Calculated properties

r2SCAN run on LaAuAs (P3m1, #156) finished: shear modulus = 46.4 GPa, Young's modulus = 118 GPa, Poisson ratio = 0.27, density = 9.45 g/cm³, hydrostatic bulk modulus = 83.9 GPa, universal anisotropy index = 0.60
r2SCAN run on Y2RhGa8 (P4/mmm, #123) finished: volume = 18.4 Å³/atom
r²SCAN+rVV10 run on C3H5BrN2O (P2_1/c, #14) finished: quadrupole coupling size (Br) = 71.0 MHz, highest NQR line (Br) = 36.3 MHz
r²SCAN+rVV10 run on Zn2P2Se6 (C2/m, #12) finished: electrons per atom (filled shells, Zn 3d) = 10, band centre from the valence band top (filled shells, Zn 3d) = -6.66 eV, electrons per atom (filled shells, P 3p) = 3.0, electrons per atom (filled shells, Se 4p) = 4.6, band centre from the valence band top (filled shells, Se 4p) = -2.75 eV
r2SCAN run on AcPuN3 (C2/m) finished: formation energy = -1.30 eV/atom
r2SCAN run on ThPaSi2O8 (I-4m2, #119) finished: nearest neighbours (Si–O) = 1.63 Å, nearest neighbours (Pa–O) = 2.35 Å, nearest neighbours (Th–O) = 2.36 Å
r2SCAN run on FeZnGe4 (I4/mcm, #140) finished: electrons per atom (filled shells, Ge 4p) = 2.7, band centre from the Fermi level (filled shells, Ge 4p) = -4.49 eV
r2SCAN run on Fe6AlSi (P4/mmm) finished: resistivity times mean free path along worst axis = 15.0 ×10⁻¹⁶ Ω m², spin polarisation of current = 61 %
r²SCAN+rVV10 run on TlHS4 (P-1) finished: mean Bader basin volume (Tl) = 31.3 Å³, mean Bader basin volume (H) = 5.5 Å³, mean Bader basin volume (S) = 26.8 Å³
r²SCAN+U run on MgZnMnO4 (Imma, #74) finished: gap slope with pressure = 12.2 meV/GPa, calculated gap slope with log volume = -2.06 eV, calculated least direct gap slope with log volume = -3.00 eV, log moment slope with log volume = 0.46, hydrostatic bulk modulus = 168 GPa
r²SCAN+rVV10 run on C17H19ClN2Ti (P-1, #2) finished: mean Bader basin volume (N) = 18.4 Å³, mean Bader basin volume (H) = 6.6 Å³, mean Bader basin volume (Ti) = 8.7 Å³, mean Bader basin volume (C) = 9.9 Å³, mean Bader basin volume (Cl) = 32.1 Å³
r2SCAN run on Ba2Sr2Sn15 (R-3m) finished: unscreened plasma energy of free electrons = 3.14 eV, least unscreened plasma energy over polarisations = 3.03 eV, lowest plasmon = 11.96 eV, plasmonic quality −ε1/ε2 at 633 nm = 0.36, sunlight absorbed by an opaque piece = 30 %, daylight through a 10 nm film = 15 %